Simulation summary

At the rVV10 level, a sheet of monoclinic ScSbSe2Te (Cm) (1 layer) shows a computed minimum direct band gap of 0.851 eV.
At the r2SCAN+SOC level, the (110) surface plane of cubic HfRhCuZn (F-43m) (6.6 Å film) shows a vacuum work function of 4.28 eV.